First-principles data

[DFT (PBEsol)] ScLa2Ga3 (space group P4/mmm) (remark: without LO-TO splitting): highest zone-center phonon = 192 cm⁻¹
[DFT (PBEsol)] Hg4Zn3Se2Te5 (space group R3m), +0.8% biaxial strain in the (11-20) plane (remark: without LO-TO splitting): highest zone-center phonon = 208 cm⁻¹
[DFT (r2SCAN)] Si6GeC5 (space group P31m), under +1.5% shear between [1-100] and [0001] (remark: without LO-TO splitting): highest zone-center phonon = 814 cm⁻¹
[SevenNet-0 (machine-learned potential)] VIrPd (space group P63/mmc) (remark: without LO-TO splitting): highest zone-center phonon = 210 cm⁻¹
[DFT (r2SCAN)] Ba3SrNb2O9 (space group P-3m1), ε_biax = -4.5% in the (10-10) plane, all other strains zero (remark: without LO-TO splitting): highest zone-center phonon = 905 cm⁻¹
[DFT (PBEsol)] Cs2HOCl (space group P21/m) (remark: without LO-TO splitting): highest zone-center phonon = 3648 cm⁻¹
[DFT (PBEsol)] MgZrTeO6 (space group P312), +2% biaxial strain in the (11-20) plane (remark: without LO-TO splitting): highest zone-center phonon = 646 cm⁻¹
[DFT (r2SCAN)] Al5N2As3 (space group R3m), lattice parameters set to Al5N2P3 values (remark: without LO-TO splitting): highest zone-center phonon = 755 cm⁻¹
[PET-OMat-S (machine-learned potential)] LiAgIn2S4 (space group I-4) (remark: without LO-TO splitting): highest zone-center phonon = 336 cm⁻¹
[SOGGA] ZrCo2P2 (space group I4/mmm) (remark: without LO-TO splitting): highest zone-center phonon = 499 cm⁻¹
[SevenNet-0 (machine-learned potential)] BaGe2 (space group P-3m1) (remark: without LO-TO splitting): highest zone-center phonon = 152 cm⁻¹
[DFT (PBEsol)] ScNbV2P2 (space group I4mm) (remark: without LO-TO splitting): highest zone-center phonon = 393 cm⁻¹
[PET-MAD-S 1.6 (machine-learned potential)] Y2Zn6Ga (space group P-3m1) (remark: without LO-TO splitting): highest zone-center phonon = 203 cm⁻¹
[PET-OMAD-S (machine-learned potential)] L12 Pt3In, under uniaxial strain of +2.25% in the [111] direction, other dimensions fixed (remark: without LO-TO splitting): highest zone-center phonon = 177 cm⁻¹
[DFT (PBEsol)] TaNbTiN3 (space group Amm2) (remark: without LO-TO splitting): highest zone-center phonon = 594 cm⁻¹
[hybrid DFT (HSE06)] RbCu3SSe (space group P3m1) (remark: without LO-TO splitting): highest zone-center phonon = 398 cm⁻¹
[rVV10] ZrTe2 (space group R-3m), ε_biax = +1% in the (0001) plane, all other strains zero (remark: without LO-TO splitting): highest zone-center phonon = 196 cm⁻¹
[EAM (force field)] Ni2Cu2Al (space group I4/mmm), +1% (001) biaxial strain (remark: without LO-TO splitting): highest zone-center phonon = 278 cm⁻¹
[DFT (PBEsol)] SnNb2O6 (space group C2/c) (remark: without LO-TO splitting): highest zone-center phonon = 879 cm⁻¹
[DFT (PBEsol)] TiIr (space group Cmcm) (remark: without LO-TO splitting): highest zone-center phonon = 303 cm⁻¹
[DFT (PBEsol)] CaCl4 (space group P-1), lattice parameters set to SrCl4 values (remark: without LO-TO splitting): highest zone-center phonon = 356 cm⁻¹
[hybrid DFT (HSE06)] YMnIr2Al (space group I-4m2) (remark: not the ground state; without LO-TO splitting): highest zone-center phonon = 311 cm⁻¹
[PET-OMat-S (machine-learned potential)] HgGa2Se2Te2 (space group C2) (remark: without LO-TO splitting): highest zone-center phonon = 225 cm⁻¹
[DFT (r2SCAN)] SrPdH6 (space group R-3m), under uniaxial strain of -2.25% in the [0001] direction, other dimensions fixed (remark: without LO-TO splitting): highest zone-center phonon = 2041 cm⁻¹
[DFT (r2SCAN)] rutile VO2 (space group P42/mnm) (remark: without LO-TO splitting): highest zone-center phonon = 645 cm⁻¹; vs lab value: VO2 (low-temperature phase, P21/c): highest zone-centre phonon 710 cm⁻¹ (infrared-active, E perpendicular to a_m, infrared spectroscopy)
[hybrid DFT (HSE06)] L12 Ni3Pd (remark: without LO-TO splitting): highest zone-center phonon = 240 cm⁻¹
[DFT (PBEsol)] KAuS2 (space group Pmmm) (remark: without LO-TO splitting): highest zone-center phonon = 338 cm⁻¹
[DFT (PBEsol)] La2ZnNiO6 (space group R-3) (remark: without LO-TO splitting): highest zone-center phonon = 646 cm⁻¹
[DFT (r2SCAN)] InGe (space group P4/mmm) (remark: without LO-TO splitting): highest zone-center phonon = 125 cm⁻¹
[DFT (PBEsol)] AgAl7 (space group P4/mmm) (remark: without LO-TO splitting): highest zone-center phonon = 310 cm⁻¹
[DFT (r2SCAN)] α-CdSO4 (remark: without LO-TO splitting): highest zone-center phonon = 1140 cm⁻¹
[hybrid DFT (HSE06)] Ca2BiSbO6 (space group R-3), on the lattice of Ba2BiSbO6 (remark: without LO-TO splitting): highest zone-center phonon = 601 cm⁻¹